{"formula": "CeOs2", "sg": "P63/mmc", "xc": "DFT (r2SCAN)", "energy of formation [eV per atom]": -0.23}
{"formula": "Mg₃Mn₂N₄", "sg": "No. 1", "xc": "DFT (r2SCAN)", "energy of formation [eV per atom]": -0.76}
{"formula": "MgZn2-type W₂Ni₃Si", "xc": "DFT (r2SCAN)", "energy of formation [eV per atom]": -0.30}
{"formula": "gadolinium chromate(V) zircon", "xc": "r2SCAN+U", "energy of formation [eV per atom]": -2.75}
{"formula": "AgVNO₅", "sg": "No. 14", "xc": "r2SCAN+U+rVV10", "energy of formation [eV per atom]": -1.14}
{"formula": "Ti₂AuZnSb₃", "sg": "No. 8", "xc": "r2SCAN+rVV10", "energy of formation [eV per atom]": -0.37}
{"formula": "ZnInHfN3", "sg": "R-3m", "xc": "DFT (r2SCAN)", "energy of formation [eV per atom]": -0.70}
{"formula": "Fe2VO5", "sg": "C2/c", "xc": "r2SCANh", "energy of formation [eV per atom]": -2.08}
{"formula": "SnSi₅", "sg": "No. 11", "xc": "DFT (r2SCAN)", "energy of formation [eV per atom]": 0.05}
{"formula": "LuMg₂H₇", "sg": "No. 20", "case": "without spin polarization", "xc": "r2SCAN+rVV10", "energy of formation [eV per atom]": -0.29}
{"formula": "La2FeTiSiN3", "sg": "P21/m", "xc": "DFT (r2SCAN)", "energy of formation [eV per atom]": -1.33}
{"formula": "CrNi₂Ir", "sg": "No. 139", "xc": "DFT (r2SCAN)", "energy of formation [eV per atom]": -0.04}
{"formula": "Sn₃O₅Te", "sg": "No. 11", "xc": "r2SCAN+rVV10", "energy of formation [eV per atom]": -1.61}
{"formula": "Cs3Au3Bi2", "sg": "C2/m", "xc": "DFT (r2SCAN)", "energy of formation [eV per atom]": -0.48}
{"formula": "vanadium(IV) selenide (VSe₂)", "sg": "No. 205", "xc": "r2SCAN+rVV10", "energy of formation [eV per atom]": -0.82}
{"formula": "ordered RhCd₀.₅Zn₀.₅", "sg": "No. 225", "xc": "DFT (r2SCAN)", "energy of formation [eV per atom]": -0.21}
{"formula": "LuUOs₄", "sg": "No. 216", "xc": "DFT (r2SCAN)", "energy of formation [eV per atom]": -0.22}
{"formula": "Zr3O7", "sg": "Pmmn", "xc": "r2SCAN+rVV10", "energy of formation [eV per atom]": -3.38}
{"formula": "BiI3-type arsenous iodide", "xc": "DFT (r2SCAN)", "energy of formation [eV per atom]": -0.21, "experiment": "formation enthalpy = -58.2 kJ/mol, or -0.151 eV/atom (D0_5, trigonal, 298 K)"}
{"formula": "Be₄AlC₂N", "sg": "No. 186", "xc": "r2SCAN+rVV10", "energy of formation [eV per atom]": -0.57}
{"formula": "PaNiAg₄", "sg": "No. 63", "xc": "DFT (r2SCAN)", "energy of formation [eV per atom]": -0.07}
{"formula": "Ba₂Ti₂Te₅", "sg": "No. 11", "xc": "DFT (r2SCAN)", "energy of formation [eV per atom]": -1.31}
{"formula": "Ag₃B₂", "sg": "No. 123", "xc": "DFT (r2SCAN)", "energy of formation [eV per atom]": 0.39}
{"formula": "Bi₂MnSnS₆", "sg": "No. 7", "xc": "r2SCAN+rVV10", "energy of formation [eV per atom]": -0.57}